CaMg₂Au₄ (Immm) by r²SCAN => states at the Fermi level per eV per atom of its element (Ca 3d) 0.32, states at the Fermi level per eV per atom of its element (Au 5d) 0.039
Ba₂PtIn₃ (Cm) by r²SCAN => shear modulus 15.6 GPa, Young's modulus 41.2 GPa, Poisson ratio 0.32, density 7.34 g/cm³, hydrostatic bulk modulus 33.9 GPa, universal anisotropy index 2.8
CsKAs₂P (Fmmm) by r2SCAN+rVV10 => mean electron mass 0.61 m_e
BaAu₄ (I4/mmm) by r²SCAN => absorption of a small sphere in water (400 to 700 nm) 24 μm²/μm³, absorption of a small sphere in water (700 to 1350 nm) 5.7 μm²/μm³
BaNiGa₂ (R3̄m) by r²SCAN => elastic constant (C11) 127 GPa, elastic constant (C12) 46.4 GPa, elastic constant (C13) 23.7 GPa, elastic constant (C33) 104 GPa, elastic constant (C44) 20.1 GPa, elastic constant (C14) 8.6 GPa
Ta₂Sb₅S₁₂ (C2/m) by r2SCAN+rVV10 => electrons per atom (filled shells, Ta 5d) 3.6, electrons per atom (filled shells, Sb 5s) 1.9, band centre from the Fermi level (filled shells, Sb 5s) -9.10 eV, electrons per atom (filled shells, Sb 5p) 2.3, electrons per atom (filled shells, S 3p) 4.6, band centre from the Fermi level (filled shells, S 3p) -3.67 eV
SrAgGa₂Si (Imm2) by r²SCAN => energy of formation -0.38 eV/atom
Ti2TaAl3 (Cmmm) by r²SCAN => elastic constant (C44) 132 GPa, elastic constant (C55) 130 GPa, elastic constant (C66) 112 GPa
SrLaAuSe₃ (P2₁/m) by r2SCAN+rVV10 => computed band gap 0.44 eV
BaMg10Al2 (Fmmm) by r²SCAN => elastic constant (C44) 41.0 GPa, elastic constant (C55) 26.6 GPa, elastic constant (C66) 28.9 GPa
Ta₄SiP (P4/mcc) by r²SCAN => field gradient Vzz (P) 6.49 ×10²¹ V/m², field gradient's asymmetry (P) 0.00
EuMn₂As₂ (P3̄m1) by r²SCAN => interband ε2 (0.5 eV) 9.5, interband ε2 (0.75 eV) 6.8, interband ε2 (1 eV) 3.9, interband ε2 (1.25 eV) 4.3, interband ε2 (1.5 eV) 4.9, interband ε2 (2 eV) 8.9